Simulation summary

formula & case & theory & remark & transition-state energy relative to that on the clean surface, both referenced to the gas phase [eV] \\
\hline
reaction RuCp2* → Ru(Cp)* + (Cp)* on Ru(0001) precovered with 1.9 (Cp) per nm² & periodic surface cell of 1.59 square nanometres & optB88-vdW//rev-vdW-DF2 & the same calculation in rev-vdW-DF2 missed its lab check on clean surfaces' barriers; DFT didn't follow the whole path; it binds differently on the clean surface; the clean surface's value is doubtful & 0.61 \\
reaction MoCp(CO)2(NO)* → Mo(CO)2(NO)* + (Cp)* on Mo(321) precovered with 1.8 (Cp) per nm² & periodic surface cell of 1.67 square nanometres & RPBE//rev-vdW-DF2 & the barrier may be far too high, as the path may not begin at the reactant's lowest pose; the clean surface's value is doubtful & 1.87 \\